{"formula": "Σ7(321)[-111] symmetric tilt GB of CsCl-type NiAl with Cl replacing Al", "case": "solute concentration per unit boundary area: 3.26 nm⁻²", "xc": "r²SCAN + Landauer transport", "remark": "this method missed its lab check on pure metals' clean boundaries; the solute changed the boundary's structure; may not be converged", "added area-specific resistance vs. the undoped boundary [fΩ m²]": 0.227, "Sharvin-corrected specific resistance [fΩ m²]": 0.967, "average electron reflection coefficient [%]": 50.3, "Landauer conductance per unit area [×10¹⁵ S/m²]": 0.5201}
{"formula": "Σ5 (210)[001] symmetric tilt grain boundary in L1_2-type Al3Sc doped with interstitial boron", "case": "0.89 solute atoms/nm²", "xc": "LAK + Landauer transport", "remark": "the same calculation in r2SCAN missed its lab check on pure metals' clean boundaries; may not be converged", "added area-specific resistance vs. the undoped boundary [fΩ m²]": 0.22, "Sharvin-corrected specific resistance [fΩ m²]": 1.78, "average electron reflection coefficient [%]": 50.5, "Landauer conductance per unit area [×10¹⁵ S/m²]": 0.2841}
{"formula": "interstitial C at the asymmetric 52.2° grain boundary (3 -4 0)/(2 -11 10) (Σ75) in bcc Mo", "case": "site ranked 102 of 140 from the most stable by a learned potential, 0.67 solute atoms per nm²", "xc": "LAK + Landauer transport", "remark": "the same calculation in r2SCAN missed its lab check on pure metals' clean boundaries", "added area-specific resistance vs. the undoped boundary [fΩ m²]": 0.063, "Sharvin-corrected specific resistance [fΩ m²]": 1.06, "average probability that an electron coming from the (3 -4 0) grain is reflected [%]": 55.0, "average probability that an electron coming from the (2 -11 10) grain is reflected [%]": 54.3, "Landauer conductance per unit area [×10¹⁵ S/m²]": 0.5150}
{"formula": "Co substituting for Ru at the Σ3 (111)[1-10] symmetric tilt grain boundary in CsCl-type RuAl", "case": "6.49 solute atoms per nm²", "xc": "PBEsol + Landauer transport", "remark": "the same calculation in r2SCAN missed its lab check on pure metals' clean boundaries; the functionals differ widely on the added resistance; what a magnetic solute adds depends strongly on the functional; the functionals differ on the solute's moment; may not be converged; its magnetic state is unsure", "added area-specific resistance vs. the undoped boundary [fΩ m²]": -0.54, "Sharvin-corrected specific resistance [fΩ m²]": 0.957, "average electron reflection coefficient [%]": 57.0, "Landauer conductance per unit area [×10¹⁵ S/m²]": 0.5957}
{"formula": "Cl solutes at the symmetric Σ11 (113)[1-10] tilt boundary in fcc Ir", "case": "Ir-site substitution, solute areal density 2.72 nm⁻²", "xc": "r²SCAN + Landauer transport", "remark": "this method missed its lab check on pure metals' clean boundaries; may not be converged", "added area-specific resistance vs. the undoped boundary [fΩ m²]": 0.163, "Sharvin-corrected specific resistance [fΩ m²]": 0.447, "average electron reflection coefficient [%]": 47.6, "Landauer conductance per unit area [×10¹⁵ S/m²]": 1.066}
{"formula": "H at a (11-21)[1-100] STGB in hcp Ru", "case": "interstitial impurity, 1.19 impurity atoms per nm²", "xc": "PBEsol + Landauer transport", "remark": "the same calculation in r2SCAN missed its lab check on pure metals' clean boundaries; the solute hardly binds there; the solute's site lies off the boundary plane", "added area-specific resistance vs. the undoped boundary [fΩ m²]": 0.011, "Sharvin-corrected specific resistance [fΩ m²]": 0.408, "average electron reflection coefficient [%]": 38.9, "Landauer conductance per unit area [×10¹⁵ S/m²]": 0.9526}
{"formula": "Ag at the Σ5 (210)[001] symmetric tilt grain boundary in fcc Cu", "case": "substituting for Cu, 3.5 solute atoms per nm²", "xc": "PBEsol + Landauer transport", "remark": "the same calculation in r2SCAN missed its lab check on pure metals' clean boundaries", "added area-specific resistance vs. the undoped boundary [fΩ m²]": 0.046, "Sharvin-corrected specific resistance [fΩ m²]": 0.186, "average electron reflection coefficient [%]": 17.7, "Landauer conductance per unit area [×10¹⁵ S/m²]": 0.9540}
{"formula": "Ta at the Σ5 (210)[001] symmetric tilt grain boundary in fcc Rh", "case": "substituting for Rh, 6.19 solute atoms per nm²", "xc": "LAK + Landauer transport", "remark": "the same calculation in r2SCAN missed its lab check on pure metals' clean boundaries; may not be converged", "added area-specific resistance vs. the undoped boundary [fΩ m²]": 0.556, "Sharvin-corrected specific resistance [fΩ m²]": 0.858, "average electron reflection coefficient [%]": 67.1, "Landauer conductance per unit area [×10¹⁵ S/m²]": 0.7818}